When SbAsO4 [P2_1/m] is calculated with r²SCAN+rVV10, the frequency of the softest optical mode at the Brillouin-zone center is 40 cm^-1, the highest optical phonon frequency for q → 0 including the nonanalytic term is 944 cm^-1 and the smallest eigenvalue of the total (electronic + ionic) static dielectric tensor is 6.23.
When ZrCsBrCl6 [P-1] is calculated with hybrid DFT (HSE06), the calculated VBM–CBM gap is 3.09 eV.